DFT results

monoclinic Ag<sub>2</sub>CdSiTeSe<sub>3</sub> (Cm), N<sub>Te</sub>, in the growth that favours it most / r²SCAN+rVV10 with HSE06 band edges / E<sub>f</sub>(q = 0, E<sub>F</sub> = E<sub>VBM</sub>) 3.35 eV / E<sub>f</sub>(q = -1, E<sub>F</sub> = E<sub>VBM</sub>) 3.45 eV